{"compound": "FeCo5", "space_group": "Cm", "system": "Ru(Co) defect (site 6 of 10), 5% Ru", "method": "GGA-PBEsol", "DOS near EF (about ±0.4 eV) [states/eV per atom]": 1.311, "spin polarisation of the electronic states near the Fermi level [%]": -13.31, "total magnetic moment per cell [μ_B]": 37.07, "highest spin magnetic moment among all atomic sites [μ_B]": 2.323}
{"compound": "HfSiC2(11-20) slab", "space_group": "R3m", "system": "6.6 Å film", "method": "GGA-PBE", "average distance from each atom to its closest neighbor [Å]": 1.929, "slab thickness between the outermost nuclei [Å]": 5.289, "minimum distance between any two atoms [Å]": 1.826}
{"compound": "AuCu3-type YPt3", "system": "V(Y)[0] defect, 32-atom cell, Pt-rich", "method": "PET-OMat-S (machine-learned potential)", "formation energy E_f [eV]": 1.38}
{"compound": "VO2", "system": "(100)-cut slab, about 9 Å thick, with S for the outermost O", "method": "AM05", "DOS near EF (about ±0.2 eV) [states/eV per atom]": 0.426, "spin polarisation of the electronic states near the Fermi level [%]": 71.98, "highest spin magnetic moment among all atomic sites [μ_B]": 1.363}
{"compound": "La2NiZnSb4", "space_group": "P-4m2", "method": "GGA-PBE", "unit cell dimension a [Å]": 4.375, "c-axis length [Å]": 10.56}
{"compound": "K4ZnAsP", "space_group": "R3m", "method": "r²SCAN", "density [g cm⁻³]": 2.204, "average distance from each atom to its closest neighbor [Å]": 2.862, "unit cell dimension a [Å]": 5.683, "c-axis length [Å]": 26.48, "mean shortest distance from As to any other atom [Å]": 2.289, "mean shortest distance from P to any other atom [Å]": 2.192}
{"compound": "Hf2ZrTi3N6", "space_group": "P2/m", "method": "PW91", "remark": "doubtful: it includes the strain energy of another functional's geometry", "E_f [eV atom⁻¹]": -1.96}
{"compound": "AlAs", "system": "(10-10)-cut slab, about 14 Å thick, with Sb for the outermost As", "method": "DFT-LDA", "electron affinity χ [eV]": 3.86}
{"compound": "SrPd2Ge2", "space_group": "I4/mmm", "system": "(100) surface, 8.7 Å film", "method": "GGA-PBEsol", "DOS near EF (about ±0.2 eV) [states/eV per atom]": 0.568}
{"compound": "AlB2N3", "space_group": "Amm2", "method": "DFT-LDA", "calculated Eg [eV]": 2.93}
{"compound": "CrSiTe3", "space_group": "R-3", "system": "P(Te) defect, 1 in 18", "method": "MACE-MPA-0 (machine-learned potential)", "remark": "doubtful: it includes the strain energy of another functional's geometry", "substitution energy [eV]": 0.79}
{"compound": "SrCa(101) slab", "space_group": "P4/mmm", "system": "13.4 Å film", "method": "HSE", "work function Φ [eV]": 2.72}
{"compound": "TiMo5", "space_group": "P4/mmm", "method": "EAM (force field)", "cell volume per atom [Å³/atom]": 15.8}
{"compound": "Al3InO6", "space_group": "R3", "system": "Al(i)[0] defect, 40-atom cell, from the pure elements", "method": "SevenNet-l3i5 (machine-learned potential)", "formation energy E_f [eV]": 4.84}
{"compound": "PtNi2", "space_group": "Immm", "method": "GGA-PBE", "DOS near EF (about ±0.2 eV) [states/eV per atom]": 1.523, "mean Fermi speed [10⁵ m/s]": 2.612, "spin polarisation of the electronic states near the Fermi level [%]": -72.25, "highest spin magnetic moment among all atomic sites [μ_B]": 0.708}
{"compound": "Ta4C5(001) slab", "space_group": "I4/m", "system": "6.6 Å film", "method": "GGA-PBE", "DOS near EF (about ±0.2 eV) [states/eV per atom]": 0.298}
{"compound": "NiCuAl2(110) slab", "space_group": "P4/mmm", "system": "6.2 Å film", "method": "GGA-PBE", "average distance from each atom to its closest neighbor [Å]": 2.497, "slab thickness between the outermost nuclei [Å]": 4.281, "minimum distance between any two atoms [Å]": 2.416}
{"compound": "Ga3AlAs2PSb", "space_group": "Pm", "method": "GFN1-xTB (tight binding)", "B0 [GPa]": 61}
{"compound": "SrCaSi(100) slab", "space_group": "Pnma", "system": "8.1 Å film", "method": "GGA-PBE", "surface energy per unit area [J/m²]": 0.64}
{"compound": "InGaSSe", "space_group": "R3m", "system": "sheet, 3 layers", "method": "PBE+D3(BJ)", "average electron effective mass [m₀]": 0.17}
{"compound": "GeSi9", "space_group": "Imm2", "system": "V(Si)[0] defect (site 3 of 5), 30-atom cell", "method": "GGA-PBEsol", "average outward relaxation of the first-neighbor shell around the defect [Å]": -0.464, "largest host-atom relaxation distance [Å]": 1.143}
{"compound": "MgZnO2", "space_group": "R3m", "method": "GGA-PBEsol", "unit cell dimension a [Å]": 3.231, "c-axis length [Å]": 31.52, "density [g cm⁻³]": 4.254, "average distance from each atom to its closest neighbor [Å]": 1.972, "minimum distance between any two atoms [Å]": 1.965}
{"compound": "beta-tridymite SiO2", "space_group": "P63/mmc", "method": "DFT-LDA", "remark": "doubtful: it includes the strain energy of another functional's geometry", "E_f [eV atom⁻¹]": -3.12, "experiment": "SiO2 (alpha quartz, P3121): formation enthalpy -910.94 kJ/mol"}
{"compound": "beta-InGaO3(001) slab", "system": "11.8 Å film", "method": "GGA-PBEsol", "average distance from each atom to its closest neighbor [Å]": 1.895, "slab thickness between the outermost nuclei [Å]": 10.84, "minimum distance between any two atoms [Å]": 1.817}
{"compound": "TiNiSi2", "system": "(100)-cut slab, about 8 Å thick (on the ordered crystal's own axes), with Hf for the outermost Ti", "method": "GGA-PBE", "calculated Eg [eV]": 0.00}
{"compound": "Ga3AlO6", "space_group": "R3", "system": "Si(Al) defect, 1 in 4", "method": "PW91", "remark": "doubtful: it includes the strain energy of another functional's geometry", "substitution energy [eV]": 2.96}
{"compound": "In4GaAs2Sb3(11-20) slab", "space_group": "R3m", "system": "8.9 Å film", "method": "GGA-PBEsol", "surface energy per unit area [J/m²]": 0.44}
{"compound": "WMo3N4", "space_group": "P-6m2", "method": "GGA-PBEsol", "cell volume per atom [Å³/atom]": 9.9}
{"compound": "Pt3Al", "space_group": "I4/mcm", "system": "(101) surface, 6.7 Å film", "method": "GGA-PBE", "remark": "doubtful: it includes the strain energy of another functional's geometry", "surface energy per unit area [J/m²]": 1.65}
{"compound": "Ti2CuAl(110) slab", "space_group": "Pmmm", "system": "4.7 Å film", "method": "GGA-PBEsol", "work function Φ [eV]": 4.34}
{"compound": "Hf2Pd(100) slab", "space_group": "I4/mmm", "system": "9.8 Å film", "method": "BLYP", "calculated Eg [eV]": 0.00}
{"compound": "MnSi2O5", "space_group": "C2/c", "system": "Ga(Si) defect (4-fold site), 1 in 8", "method": "GGA-PBEsol", "unit cell dimension a [Å]": 6.845, "lattice constant b [Å]": 8.001, "c-axis length [Å]": 6.749, "average distance from the dopant site to its 4 nearest neighbors [Å]": 1.815, "relative change in mean atomic volume [%]": 3.772}